Calculated properties

PBEsol gives the (100) surface of VCr$_{7}$ (#139) (6.0 Å thick) a calculated energy band gap of 0.0 eV.
PBEsol+D3(BJ) gives the point defect Sb$_{\mathrm{Ge}}$ in alpha-cristobalite GeO$_{2}$ (#92) (1/8 substitution) (remark: doubtful: it includes the strain energy of another functional's geometry) a substitutional energy of 2.1 eV.
r2SCAN gives a neutral Pd vacancy (next to 3 Lu and 6 Sn) in LuPdSn (P31m) (27-atom cell) an average outward movement of the atoms coordinating the defect site of -0.047 Å and a largest displacement of a host atom of 0.097 Å.
r2SCAN predicts that the (100) surface of Ti$_{2}$Pt$_{2}$In (#127) (3.7 Å thick) has a surface energy per unit area of 1.8 J/m2.
MN12-L gives Ti$_{4}$ZnGe$_{7}$ (#119) a density of states within about 0.4 eV of the Fermi energy of 0.380 states/eV per atom.
PET-MAD-S 1.6 (machine-learned potential) predicts that TaIrAl (#189) has a bulk elastic modulus of 196 GPa.
PBEsol+D3(BJ) gives Rb substituting for Ba (RbBa) in MgBaB2O5 (No. 5) (1 in 6) (remark: doubtful: it includes the strain energy of another functional's geometry) a substitutional energy of 5.0 eV.
r2SCAN gives YAsO (#44) a cell volume per atom of 18 Å^3/atom.
SCAN gives RhGa$_{4}$ (#114) (remark: doubtful: it includes the strain energy of another functional's geometry) a formation energy from the elements of -0.3 eV atom⁻¹.
r2SCAN predicts that the (100) surface of Mn2Pt5Zn (Pbam) (13.6 Å film) has a surface energy per unit area of 2.1 J/m2.
r2SCAN gives the point defect Fe$_{\mathrm{In}}$ in B2 RhIn (1/16 substitution) a substitutional energy of 0.7 eV.
WC predicts that Br substituting for B in AlB2-type HfB2 (P6/mmm) (1 in 16) (remark: doubtful: it includes the strain energy of another functional's geometry) has a substitutional energy of 9.6 eV.
PBEsol predicts that a slab model of the (110) surface of TaPt (~9 Å thick ({11-22} of the parent hexagonal lattice), outermost Pt replaced by Cu) has a vacuum work function of 4.4 eV.
HSE06 gives HfV$_{3}$In$_{2}$C$_{2}$ (#156) (remark: doubtful: it includes the strain energy of another functional's geometry) a formation energy from the elements of -0.5 eV atom⁻¹.
HSE06 gives the (11-20) surface of PbCdSnS3 (P3m1) (6.0 Å film) a surface energy per unit area of 0.3 J/m2.
PBEsol predicts that the point defect Co$_{\mathrm{Fe}}$ in Zr$_{4}$FeNi (#97) (1/4 substitution) has a substitutional energy of -0.4 eV.
r²SCAN+D3(BJ) predicts that a neutral Sn-on-Zn antisite (next to 2 Sn and 2 Zn) in Sr2Zn5Sn3 (P4mm) (30-atom cell, from the pure elements) has a defect formation enthalpy ΔH$_{f}$ of 0.2 eV.
HSE06 predicts that the (101) surface of Cd$_{2}$GeSe$_{4}$ (#121) (5.2 Å thick) has a calculated direct band gap of 3.067 eV.
HSE06 gives the (100) surface of In$_{2}$GaAlTe$_{4}$ (#5) (17.6 Å thick) a calculated direct band gap of 1.403 eV.
MACE-MPA-0 (machine-learned potential) gives the (010) surface of GaBiO$_{4}$ (#65) (10.1 Å thick) a surface energy per unit area of 0.3 J/m2.
LDA gives a neutral Mo vacancy (15-fold site) in Mo10Si5P (C2) (32-atom cell, from the pure elements) (remark: doubtful: it includes the strain energy of another functional's geometry) a defect formation enthalpy ΔH$_{f}$ of 1.8 eV.
rSCAN gives Ge substituting for P in H6PNO4 (I-42d) (1 in 4) (remark: doubtful: it includes the strain energy of another functional's geometry) a substitutional energy of 4.9 eV.
r2SCAN gives the point defect Al$_{\mathrm{Ge}}$ (site 3 of 3) in Ca$_{2}$NbPt$_{3}$Ge$_{4}$ (#21) (1/12 substitution) a density of states within about 0.4 eV of the Fermi energy of 0.450 states/eV per atom.
HISS+SOC predicts that the (100) surface of Rb$_{2}$MgHF$_{3}$ (#71) (8.1 Å thick) has an E$_{vac}$ − E$_{CBM}$ of 0.5 eV.